Relaxed structures from a DFT study of MoCp(CO)2(NO) adsorbed on Mo(321) precovered with 10.8 O per nm²

They can include metastable forms and reference structures, such as a clean host or a free molecule. Learned potentials proposed many of the starting structures, and made any amorphous part.

A slab (C7H5Mo100NO21), relaxed in rev-vdW-DF2 with the first 45 atoms held:
134
Lattice="13.6343 0 0 -5.9991 12.2436 0 0 0 25" pbc="T T F"
Mo 0 0 6
Mo 2.363 1.36 6
Mo 4.727 2.721 6
Mo 7.09 4.081 6
Mo 9.453 5.442 6
Mo -1.818 6.802 6
Mo 0.545 8.162 6
Mo 2.909 9.523 6
Mo 5.272 10.883 6
Mo 9.271 0.291 6.841
Mo 11.635 1.652 6.841
Mo 0.364 3.012 6.841
Mo 2.727 4.373 6.841
Mo 5.09 5.733 6.841
Mo 7.453 7.093 6.841
Mo -3.818 8.454 6.841
Mo -1.454 9.814 6.841
Mo 0.909 11.175 6.841
Mo 4.908 0.583 7.683
Mo 7.272 1.943 7.683
Mo 9.635 3.304 7.683
Mo -1.636 4.664 7.683
Mo 0.727 6.025 7.683
Mo 3.09 7.385 7.683
Mo 5.454 8.745 7.683
Mo 7.817 10.106 7.683
Mo -3.454 11.466 7.683
Mo 0.545 0.875 8.525
Mo 2.909 2.235 8.525
Mo 5.272 3.595 8.525
Mo 7.635 4.956 8.525
Mo 9.998 6.316 8.525
Mo -1.272 7.677 8.525
Mo 1.091 9.037 8.525
Mo 3.454 10.397 8.525
Mo 5.817 11.758 8.525
Mo 9.817 1.166 9.366
Mo 12.18 2.526 9.366
Mo 0.909 3.887 9.366
Mo 3.272 5.247 9.366
Mo 5.636 6.608 9.366
Mo 7.999 7.968 9.366
Mo -3.272 9.328 9.366
Mo -0.909 10.689 9.366
Mo 1.454 12.049 9.366
Mo 3.073 0.11 10.227
Mo 5.417 1.446 10.232
Mo 7.816 2.803 10.194
Mo 10.18 4.167 10.185
Mo -1.085 5.531 10.183
Mo 1.275 6.906 10.177
Mo 3.648 8.275 10.206
Mo 6.015 9.633 10.182
Mo -5.277 10.986 10.197
Mo 12.364 0.394 11.033
Mo -3.07 7.192 11.047
Mo 3.982 11.292 11.04
Mo 1.095 1.761 11.093
Mo 3.453 3.115 11.076
Mo 5.828 4.473 11.053
Mo 8.191 5.82 11.059
Mo -0.725 8.565 11.057
Mo 1.627 9.942 11.051
Mo 10.36 2.036 11.907
Mo 1.476 4.781 11.883
Mo 3.814 6.109 11.913
Mo 6.19 7.462 11.92
Mo 8.551 8.803 11.896
Mo -2.743 10.188 11.913
Mo -0.429 11.568 11.938
Mo 7.947 0.676 11.961
Mo -0.904 3.42 11.958
Mo 8.414 3.706 12.747
Mo 10.78 5.075 12.711
Mo -0.476 6.452 12.712
Mo 1.864 7.831 12.691
Mo 4.236 9.149 12.656
Mo 6.462 10.528 12.718
Mo -4.778 11.824 12.717
Mo 6.032 2.372 12.754
Mo 3.537 1.021 12.992
Mo 4.42 12.233 13.549
Mo 12.869 1.183 13.62
Mo 3.875 3.993 13.648
Mo 6.22 5.326 13.633
Mo 8.661 6.631 13.615
Mo -2.621 7.963 13.64
Mo -0.246 9.383 13.631
Mo 2.104 10.808 13.62
Mo 1.437 2.778 13.664
O 7.077 3.384 14.239
O 9.492 4.678 14.248
O 0.595 7.442 14.223
O 2.973 8.765 14.207
O 4.779 2.043 14.282
O -1.784 6 14.259
Mo 8.87 9.55 14.317
Mo 10.605 2.839 14.448
Mo 1.639 5.601 14.438
Mo 6.505 8.218 14.432
Mo -2.462 10.733 14.4
Mo 5.846 0.109 14.468
Mo 4.047 6.935 14.462
C 7.622 11.332 14.551
Mo 8.204 1.483 14.655
Mo -0.788 4.313 14.689
O 11.39 1.067 14.986
O 7.23 6.458 15.016
O 6.739 10.312 14.96
O 0.661 10.6 15.03
O 3.072 11.964 15.03
C 3.119 0.365 15.122
O 2.468 3.873 15.062
O 4.803 5.195 15.061
O 9.597 7.794 15.058
O -1.617 9.031 15.08
N 0.227 2.13 15.222
Mo 1.165 0.369 15.669
O 5.119 7.98 15.714
O 9.308 2.467 15.838
O 0.347 5.334 15.84
O -1.783 12.228 15.832
O 6.822 1.075 15.855
O -0.512 2.897 16.098
H 7.405 10.445 17.302
H 12.501 0.731 17.503
H -3.519 10.504 17.513
C 8.021 11.326 17.462
C -0.097 0.413 17.599
C -4.189 11.36 17.566
C 2.202 0.471 17.788
C 1.031 1.271 17.807
H 3.224 0.825 17.89
H 0.993 2.353 17.911

A slab (C7H5Mo100NO21), relaxed in rev-vdW-DF2 with the first 45 atoms held:
134
Lattice="13.6343 0 0 -5.9991 12.2436 0 0 0 25" pbc="T T F"
Mo 0 0 6
Mo 2.363 1.36 6
Mo 4.727 2.721 6
Mo 7.09 4.081 6
Mo 9.453 5.442 6
Mo -1.818 6.802 6
Mo 0.545 8.162 6
Mo 2.909 9.523 6
Mo 5.272 10.883 6
Mo 9.271 0.291 6.841
Mo 11.635 1.652 6.841
Mo 0.364 3.012 6.841
Mo 2.727 4.373 6.841
Mo 5.09 5.733 6.841
Mo 7.453 7.093 6.841
Mo -3.818 8.454 6.841
Mo -1.454 9.814 6.841
Mo 0.909 11.175 6.841
Mo 4.908 0.583 7.683
Mo 7.272 1.943 7.683
Mo 9.635 3.304 7.683
Mo -1.636 4.664 7.683
Mo 0.727 6.025 7.683
Mo 3.09 7.385 7.683
Mo 5.454 8.745 7.683
Mo 7.817 10.106 7.683
Mo -3.454 11.466 7.683
Mo 0.545 0.875 8.525
Mo 2.909 2.235 8.525
Mo 5.272 3.595 8.525
Mo 7.635 4.956 8.525
Mo 9.998 6.316 8.525
Mo -1.272 7.677 8.525
Mo 1.091 9.037 8.525
Mo 3.454 10.397 8.525
Mo 5.817 11.758 8.525
Mo 9.817 1.166 9.366
Mo 12.18 2.526 9.366
Mo 0.909 3.887 9.366
Mo 3.272 5.247 9.366
Mo 5.636 6.608 9.366
Mo 7.999 7.968 9.366
Mo -3.272 9.328 9.366
Mo -0.909 10.689 9.366
Mo 1.454 12.049 9.366
Mo 3.078 0.111 10.206
Mo 5.438 1.457 10.202
Mo 7.803 2.808 10.214
Mo 10.179 4.17 10.193
Mo -1.092 5.525 10.189
Mo 1.272 6.892 10.195
Mo 3.64 8.268 10.205
Mo 6.015 9.625 10.167
Mo -5.275 10.988 10.193
Mo 12.363 0.394 11.025
Mo -0.716 8.554 11.046
Mo 1.625 9.932 11.048
Mo 3.987 11.297 11.037
Mo 1.099 1.765 11.098
Mo 3.435 3.139 11.075
Mo 5.826 4.479 11.054
Mo 8.198 5.833 11.059
Mo -3.07 7.194 11.051
Mo 10.344 2.037 11.916
Mo -0.894 3.397 11.948
Mo 1.436 4.755 11.94
Mo 3.809 6.115 11.936
Mo 6.192 7.473 11.911
Mo 8.551 8.818 11.898
Mo -2.738 10.191 11.934
Mo -0.391 11.54 11.917
Mo 7.94 0.683 11.957
Mo 4.224 9.153 12.618
Mo 3.668 1.004 12.716
Mo 10.769 5.072 12.713
Mo -0.486 6.449 12.717
Mo 1.861 7.8 12.722
Mo 6.508 10.512 12.704
Mo -4.769 11.843 12.726
Mo 5.954 2.374 12.758
Mo 8.381 3.711 12.76
Mo 12.861 1.223 13.586
Mo 3.869 4.114 13.61
Mo 6.267 5.372 13.622
Mo 8.676 6.655 13.61
Mo -2.598 8.012 13.636
Mo -0.267 9.397 13.616
Mo 2.166 10.777 13.608
Mo 4.43 12.226 13.566
Mo 1.643 2.526 13.772
O 0.552 7.444 14.223
O 2.959 8.836 14.187
O 7.026 3.328 14.255
O 9.489 4.659 14.258
O -1.782 5.973 14.252
Mo 8.911 9.585 14.331
Mo 10.59 2.831 14.444
Mo 6.497 8.329 14.449
Mo -2.45 10.95 14.389
Mo 5.867 0.029 14.533
Mo 4.051 7.013 14.539
Mo 8.168 1.501 14.584
Mo -0.726 4.277 14.61
Mo 1.644 5.585 14.598
C 7.488 11.219 14.579
C 2.973 0.75 14.738
O 6.317 10.529 14.869
O 11.4 1.083 14.975
O 4.859 5.22 15.028
O 7.245 6.552 15.002
O 9.614 7.845 15.046
O 0.697 10.54 15.006
O 3.061 11.971 15.019
O 2.515 3.845 15.089
O -1.667 9.175 15.056
N 0.233 2.022 15.232
O 4.096 0.563 15.537
Mo 1.103 0.213 15.624
O 5.155 8.139 15.738
O 6.73 1.102 15.826
O 9.293 2.436 15.809
O 2.707 6.592 15.826
O 0.254 5.294 15.899
O -0.407 2.871 16.074
H 7.808 10.012 17.263
H -3.165 10.541 17.382
C -5.372 10.992 17.404
C -3.966 11.275 17.453
H 12.472 0.088 17.601
C 7.554 12.206 17.623
C 2.184 0.423 17.719
C 0.887 0.996 17.814
H 3.127 0.959 17.787
H 0.665 2.049 17.97

A slab (C7H5Mo100NO21), relaxed in rev-vdW-DF2 with the first 45 atoms held:
134
Lattice="13.6343 0 0 -5.9991 12.2436 0 0 0 25" pbc="T T F"
Mo 0 0 6
Mo 2.363 1.36 6
Mo 4.727 2.721 6
Mo 7.09 4.081 6
Mo 9.453 5.442 6
Mo -1.818 6.802 6
Mo 0.545 8.162 6
Mo 2.909 9.523 6
Mo 5.272 10.883 6
Mo 9.271 0.291 6.841
Mo 11.635 1.652 6.841
Mo 0.364 3.012 6.841
Mo 2.727 4.373 6.841
Mo 5.09 5.733 6.841
Mo 7.453 7.093 6.841
Mo -3.818 8.454 6.841
Mo -1.454 9.814 6.841
Mo 0.909 11.175 6.841
Mo 4.908 0.583 7.683
Mo 7.272 1.943 7.683
Mo 9.635 3.304 7.683
Mo -1.636 4.664 7.683
Mo 0.727 6.025 7.683
Mo 3.09 7.385 7.683
Mo 5.454 8.745 7.683
Mo 7.817 10.106 7.683
Mo -3.454 11.466 7.683
Mo 0.545 0.875 8.525
Mo 2.909 2.235 8.525
Mo 5.272 3.595 8.525
Mo 7.635 4.956 8.525
Mo 9.998 6.316 8.525
Mo -1.272 7.677 8.525
Mo 1.091 9.037 8.525
Mo 3.454 10.397 8.525
Mo 5.817 11.758 8.525
Mo 9.817 1.166 9.366
Mo 12.18 2.526 9.366
Mo 0.909 3.887 9.366
Mo 3.272 5.247 9.366
Mo 5.636 6.608 9.366
Mo 7.999 7.968 9.366
Mo -3.272 9.328 9.366
Mo -0.909 10.689 9.366
Mo 1.454 12.049 9.366
Mo 3.082 0.113 10.218
Mo 5.412 1.453 10.241
Mo 7.8 2.803 10.214
Mo 10.17 4.163 10.187
Mo -1.09 5.526 10.181
Mo 1.278 6.905 10.183
Mo 3.647 8.277 10.206
Mo 6.02 9.63 10.18
Mo -5.279 10.984 10.193
Mo 12.368 0.391 11.033
Mo -3.074 7.178 11.04
Mo -0.72 8.557 11.041
Mo 1.101 1.761 11.08
Mo 3.436 3.127 11.068
Mo 5.825 4.469 11.059
Mo 8.191 5.824 11.055
Mo 1.626 9.944 11.054
Mo 3.982 11.297 11.053
Mo 10.36 2.034 11.912
Mo -0.906 3.41 11.939
Mo 1.448 4.783 11.901
Mo 3.811 6.116 11.921
Mo 6.189 7.474 11.918
Mo 8.554 8.803 11.892
Mo -2.736 10.176 11.9
Mo -0.427 11.557 11.93
Mo 7.93 0.703 11.96
Mo 4.243 9.169 12.638
Mo 10.772 5.061 12.704
Mo -0.483 6.435 12.705
Mo 1.872 7.808 12.704
Mo 6.483 10.539 12.731
Mo -4.733 11.827 12.692
Mo 5.915 2.379 12.792
Mo 8.386 3.692 12.761
Mo 3.617 1.017 12.98
Mo 10.417 0.011 13.56
Mo 12.907 1.174 13.612
Mo 1.537 2.757 13.622
Mo 3.863 4.115 13.608
Mo 6.255 5.34 13.621
Mo 8.672 6.633 13.605
Mo -2.62 7.971 13.63
Mo -0.248 9.342 13.606
Mo 2.119 10.803 13.625
O 9.493 4.657 14.249
O -1.798 6.001 14.236
O 0.556 7.457 14.205
O 2.963 8.844 14.18
O 7.033 3.334 14.258
Mo 8.885 9.576 14.3
Mo 10.625 2.839 14.429
Mo -2.438 10.723 14.403
Mo 5.928 0.023 14.476
Mo 4.049 7.01 14.523
Mo 6.502 8.225 14.455
C 7.682 11.37 14.527
Mo 8.189 1.522 14.602
Mo 1.637 5.64 14.588
Mo -0.727 4.333 14.661
O 11.43 1.086 14.985
O 4.847 5.219 15.031
O 7.251 6.483 15.019
O 9.601 7.809 15.044
O 6.791 10.373 14.961
O 0.687 10.485 15.021
O 3.067 11.985 15.029
C 3.396 0.459 15.062
O 2.485 3.884 15.057
O -1.607 9.011 15.075
N 0.336 2.096 15.167
Mo 1.35 0.37 15.595
O 5.176 8.143 15.748
O 6.712 1.138 15.787
O 9.32 2.45 15.807
O 2.712 6.617 15.834
O -1.644 12.105 15.843
O 0.224 5.381 15.91
O -0.331 2.905 16.043
H 7.628 10.447 17.261
H 12.674 0.718 17.423
C -5.406 11.343 17.402
C 0.083 0.422 17.518
H -3.299 10.558 17.478
C -3.984 11.403 17.509
C 2.38 0.525 17.715
C 1.196 1.302 17.718
H 3.393 0.9 17.824
H 1.139 2.384 17.811

A slab (C7H5Mo100NO21), relaxed in rev-vdW-DF2 with the first 45 atoms held:
134
Lattice="13.6343 0 0 -5.9991 12.2436 0 0 0 25" pbc="T T F"
Mo 0 0 6
Mo 2.363 1.36 6
Mo 4.727 2.721 6
Mo 7.09 4.081 6
Mo 9.453 5.442 6
Mo -1.818 6.802 6
Mo 0.545 8.162 6
Mo 2.909 9.523 6
Mo 5.272 10.883 6
Mo 9.271 0.291 6.841
Mo 11.635 1.652 6.841
Mo 0.364 3.012 6.841
Mo 2.727 4.373 6.841
Mo 5.09 5.733 6.841
Mo 7.453 7.093 6.841
Mo -3.818 8.454 6.841
Mo -1.454 9.814 6.841
Mo 0.909 11.175 6.841
Mo 4.908 0.583 7.683
Mo 7.272 1.943 7.683
Mo 9.635 3.304 7.683
Mo -1.636 4.664 7.683
Mo 0.727 6.025 7.683
Mo 3.09 7.385 7.683
Mo 5.454 8.745 7.683
Mo 7.817 10.106 7.683
Mo -3.454 11.466 7.683
Mo 0.545 0.875 8.525
Mo 2.909 2.235 8.525
Mo 5.272 3.595 8.525
Mo 7.635 4.956 8.525
Mo 9.998 6.316 8.525
Mo -1.272 7.677 8.525
Mo 1.091 9.037 8.525
Mo 3.454 10.397 8.525
Mo 5.817 11.758 8.525
Mo 9.817 1.166 9.366
Mo 12.18 2.526 9.366
Mo 0.909 3.887 9.366
Mo 3.272 5.247 9.366
Mo 5.636 6.608 9.366
Mo 7.999 7.968 9.366
Mo -3.272 9.328 9.366
Mo -0.909 10.689 9.366
Mo 1.454 12.049 9.366
Mo 3.076 0.113 10.223
Mo 5.413 1.45 10.238
Mo 7.816 2.805 10.194
Mo 10.178 4.173 10.185
Mo -1.087 5.54 10.178
Mo 1.274 6.906 10.188
Mo 3.64 8.269 10.211
Mo 6.011 9.616 10.172
Mo -5.271 10.978 10.193
Mo 12.364 0.377 10.986
Mo -3.068 7.202 11.045
Mo 1.082 1.753 11.103
Mo 3.441 3.118 11.093
Mo 5.825 4.469 11.06
Mo 8.193 5.826 11.053
Mo -0.719 8.578 11.058
Mo 1.624 9.938 11.063
Mo 3.985 11.287 11.05
Mo 7.948 0.685 11.944
Mo 10.368 2.045 11.909
Mo -0.917 3.435 11.933
Mo 1.449 4.777 11.911
Mo 3.8 6.1 11.936
Mo 6.185 7.445 11.923
Mo 8.548 8.803 11.894
Mo -2.736 10.204 11.911
Mo -0.422 11.578 11.96
Mo 4.239 9.132 12.643
Mo 8.426 3.713 12.74
Mo 10.78 5.106 12.694
Mo -0.466 6.473 12.721
Mo 1.868 7.805 12.727
Mo 6.472 10.479 12.701
Mo -4.769 11.809 12.705
Mo 6.043 2.366 12.763
Mo 3.544 1.031 12.961
Mo 4.459 12.204 13.441
Mo 12.848 1.06 13.526
Mo 6.251 5.318 13.624
Mo 8.678 6.653 13.598
Mo -2.626 8.022 13.634
Mo -0.246 9.41 13.641
Mo 2.115 10.798 13.626
Mo 1.352 2.801 13.681
Mo 3.846 4.001 13.661
O 7.133 3.343 14.247
O 9.512 4.667 14.225
O 0.568 7.471 14.246
O 2.968 8.822 14.19
O 4.766 2.064 14.271
O -1.799 6.101 14.264
Mo 8.86 9.594 14.299
Mo 10.762 2.851 14.402
Mo -2.457 10.805 14.408
Mo 5.871 0.14 14.509
Mo 4.067 6.93 14.533
Mo 6.49 8.188 14.46
C 7.539 11.358 14.538
Mo 8.308 1.474 14.57
Mo 1.665 5.618 14.57
Mo -0.759 4.488 14.696
O 7.258 6.45 15.011
O 9.588 7.838 15.046
O 6.759 10.273 14.985
O 0.677 10.62 15.044
O 3.199 11.952 14.97
C 3.046 0.431 15.116
N 0 2.109 15.09
O 2.434 3.817 15.077
O 4.861 5.162 15.054
O -1.631 9.093 15.083
Mo 1.069 0.432 15.644
O 4.152 0.081 15.832
O 6.903 1.093 15.815
O 9.585 2.299 15.789
O -1.088 2.775 15.785
O 5.162 8.063 15.76
O 2.729 6.566 15.851
O 0.311 5.182 16.026
H 7.568 10.446 17.382
H 12.347 0.609 17.464
C -5.569 11.406 17.496
C 13.417 0.429 17.555
H -3.389 10.862 17.598
C -4.164 11.626 17.609
C 0.793 1.434 17.723
C 2.055 0.787 17.757
H 3.024 1.272 17.838
H 0.621 2.507 17.774
